First-principles data

Formula; Space group; System; Method; Remark; ¹¹B isotropic HFCC [MHz]; A_dip(¹¹B) (A∥ = A_iso + 2A_dip) [MHz]
h-BN; P63/mmc; C on N's site next to a vacancy of N, at the measured lattice, charge +1, spin 1/2, about Cs symmetry, nucleus: B with 1 N at 1.41 Å and 1 C at 1.51 Å, 1.51 Å from the atom with the most spin; DFT-HSE06; in a test radical the isotropic part was over 25% off the all-electron value; -22.2; -2.89